a-InGaZnO4 (cooling rate 3 K/ps), O atom (bonded to 2 In, 1 Ga and 1 Zn; to 1 In, 1 Ga and 1 Zn without the defect; 2.44 Å from the defect) at interstitial H (charge -1; as H on metal; nearest metals In at 1.8 Å, Zn at 1.9 Å, Zn at 2.1 Å, Zn at 2.3 Å and In at 3.2 Å) | HSE06 on r²SCAN geometries (remark: such values missed their lab check; a learned potential made the glass; usually not the lowest form at this charge; includes a lasting rearrangement of the glass) | ¹⁷O quadrupole coupling constant (C_Q): 4.07 MHz